We ran PET-OMat-S (machine-learned potential) on hafnium zirconium aluminum nitride (HfZrAlN$_3$) (space group P3m1) and found that its bulk modulus is 241 GPa.